Computed values

C7H13EuN2O12 in P-1, triclinic by r2SCAN+rVV10 -> cell volume per atom 9.0 Å³/atom
Y3Mg2RuIr2Zn in Amm2, orthorhombic by DFT-r2SCAN -> density of states at the Fermi energy including spin-orbit interaction 0.33 per eV per atom, cohesive energy per atom with spin-orbit coupling (SOC) 4.55 eV per atom
NaPb2MnBr8 in P2/m, monoclinic by r2SCAN+U+rVV10 -> m(Pb) -0.04 μ_B, m(Mn) 4.38 μ_B
ScCm2TaO7 in Imma, orthorhombic by DFT-r2SCAN -> bandgap calculated with spin–orbit coupling (SOC) 2.67 eV
Ca2La2RhPt2 in C2/m by DFT-r2SCAN -> average interband contribution to Im(ε) in the 800–2500 nm range 27
C15H12N4O4S in P-1 by r2SCAN+SOC -> valence-band spin splitting Δv 0.00 meV, linear-in-k valence-band spin-splitting parameter 0.00 eV Å, conduction band spin-splitting energy 0.00 meV, SOC-induced spin-splitting parameter α (conduction band) 0.00 eV Å
Sc3Zr5N8 in R-3m by DFT-r2SCAN -> imaginary part of the interband dielectric function at 0.5 eV 28, imaginary part of the interband dielectric function at 0.75 eV 15, imaginary part of the interband dielectric function at 1 eV 5.4, imaginary part of the interband dielectric function at 1.25 eV 2.7, imaginary part of the interband dielectric function at 1.5 eV 1.5, imaginary part of the interband dielectric function at 2 eV 0.58
Ca4LaO(BO3)3 in Cm by DFT-r2SCAN -> hull distance 1 meV/atom, cohesive energy of the solid 6.51 eV per atom, ρ 3.51 g/cm3
K2NaInBr6 in P21/c by r2SCAN+rVV10 -> n-type DOS effective mass 0.64 m₀, electron effective density of states (Nc) at room temperature 1.3e+19 cm^-3, gap to the next-higher conduction band 0.48 eV, valence-band hole effective mass 8.0 m₀, valence-band density-of-states effective mass 18 m₀, effective valence band density of states (300 K) 1.9e+21 cm^-3
BaNb2O6 in Pmma, orthorhombic by DFT-r2SCAN -> ρ 5.48 g/cm3; vs measured: BaNb2O6 (phase not stated): density = 5.44 g/cm³
MoRh2 in Pnma, orthorhombic by DFT-r2SCAN -> shortest Mo–Rh bond length 2.66 Å
CsLiThO3 in Cmcm, orthorhombic by DFT-r2SCAN -> absolute value of eQV_zz/h at the lithium nucleus 0.176 MHz, maximum lithium nuclear quadrupole resonance (NQR) frequency 0.094 MHz, principal EFG component Vzz at the Th site 63.2 ×10²¹ V/m², asymmetry parameter of the electric field gradient at Th 0.44, absolute value of eQV_zz/h at the thorium nucleus 4755 MHz, maximum thorium nuclear quadrupole resonance (NQR) frequency 1377 MHz